W₃Mo₅ [No. 65] / DFT-r2SCAN / L* value: 80 / CIE 1976 a* coordinate: 0.00 / colour coordinate b*: -1 / chroma in the CIE L*a*b* colour space: 1
Sr₄Mg₃Ga₂ [No. 12] / DFT-r2SCAN / L* value: 82 / CIE 1976 a* coordinate: -2 / colour coordinate b*: 7 / chroma in the CIE L*a*b* colour space: 7